Q: What does r2SCAN (VASP, free layers: 2, k points: 12, layers: 4) give for the O/Ti(0001) system at an applied strain of -3%?
A: The ΔE_ads(O, θ = 1/4 ML) is -6.31 eV, the differential O chemisorption energy (1/4 → 1/2 ML) is -5.84 eV, the adsorption energy of oxygen on increasing the coverage from 1/2 to 1 ML is -4.96 eV, the ΔWF at 1/4 ML coverage is -0.29 eV and the perpendicular stretch frequency ν⊥ of O adatoms at 1/4 ML is 479 1/cm.

Task: estimate the r2SCAN (VASP, relaxed) result for an atom of lithium migrating along Si(0)–Si(II)–O at the model A (001) Si–SiO2 interface (entry 12, 2.33 Å Si–Si bond, 138° Si–O–Si angle).
Answer: reaction energy of the hop -0.954 eV and diffusion barrier 0.242 eV